Task: estimate the DFT (LDA) result for MAX-phase V₂GaC (+3.6% uniaxial strain along [11-20]).
Answer: average volume per atom 12 A^3/atom